## Zr₃Tc₂Au (No. 123)
r²SCAN results
electrons per atom (filled shells, Zr 4d): 3.0
band centre from the Fermi level (filled shells, Zr 4d): -2.31 eV
electrons per atom (filled shells, Tc 4d): 6.3
band centre from the Fermi level (filled shells, Tc 4d): -2.02 eV
electrons per atom (filled shells, Au 5d): 9.5
band centre from the Fermi level (filled shells, Au 5d): -5.44 eV

## Cs₃La₂US₆ (No. 12)
r²SCAN+rVV10 results
volume: 31.7 Å³ per atom

## AgZrSi₂O₇ (No. 5)
HSE results
sizes of the largest moments within atomic spheres (Ag): 0.54 μB

## AgSn (P21/m)
r²SCAN results
states at the Fermi level: 0.36 per eV per atom

## La₂GeNbN₅ (No. 36)
r²SCAN results
nearest neighbours (Ge–N): 1.84 Å
nearest neighbours (Nb–N): 1.86 Å
nearest neighbours (La–N): 2.46 Å

## TlLaSe2 (R-3m)
HSE results
calculated least direct gap: 2.67 eV
calculated band gap with spin-orbit coupling: 2.05 eV
calculated least direct gap with spin-orbit coupling: 2.50 eV

## MnC10O2N8H8 (P-1)
r²SCAN+rVV10 results
energy above hull: 371 meV/atom
cohesive energy: 4.96 eV/atom
density: 1.76 g/cm³

## Mg₆NiBi₂ (No. 189)
r²SCAN results
absorption of a small sphere in water (400 to 700 nm): 10 μm²/μm³
absorption of a small sphere in water (700 to 1350 nm): 2.9 μm²/μm³